Calculated properties

Within PET-MAD-S 1.6 (machine-learned potential), TiWRu3Al3 in No. 25 is found to have a lowest optical phonon at the zone centre (negative if imaginary) of -77.62 cm⁻¹.

Pd4NiAgSn2 in No. 47 was studied in DFT-PBEsol, where its lowest optical phonon at the zone centre (negative if imaginary) equals 80.82 cm⁻¹.

Ti2PtNi in No. 11 was studied in PET-OMat-S (machine-learned potential), where its lowest optical phonon at the zone centre (negative if imaginary) equals 72.14 cm⁻¹.

Within MACE-MPA-0 (machine-learned potential), GaAl2P3 in No. 156 (ε_[0001] = -1.6%, uniaxial) is found to have a lowest optical phonon at the zone centre (negative if imaginary) of 80.80 cm⁻¹.